DFT results

[r²SCAN] Ga3AlP2As2 (Amm2), magnesium substituting for aluminum, on 1 of 4 sublattice sites: lattice constant a = 3.946 Å, lattice constant b = 7.884 Å, lattice constant c = 11.18 Å, mean distance from the doped site to its 4 nearest neighbours = 2.506 Å, change in volume per atom = 0.986 %
[PBEsol+D3] Zn2In2O5 (R3m), (11-20) facet, thickness t = 5.2 Å: electron affinity = 4.54 eV
[MACE-MPA-0 (machine-learned potential)] PtAl4Si (R-3m), neutral Si interstitial, 24-atom cell, from the pure elements: defect formation energy = 1.67 eV
[PET-OMat-S (machine-learned potential)] TiNi2Al5 (I4/mmm): bulk modulus = 124 GPa
[optPBE-vdW] Y5IrRhO12 (C2): net moment = 0.05 μB per atom
[N12] Pt3Cu2Al10 (I4/mmm), cobalt substituting for copper, on 1 of 4 sublattice sites: density of states within about 0.4 eV of the Fermi level = 0.391 states/eV per atom
[BEEF-vdW] Sn5Ge4Si (C2): density of states within about 0.4 eV of the Fermi level = 0.097 states/eV per atom
[HSE06] MgZn7O8 (C2/m), neutral O vacancy (site 2 of 4), 48-atom cell: mean outward shift of the defect site's first shell of neighbours = -0.052 Å, largest shift of a host atom = 0.189 Å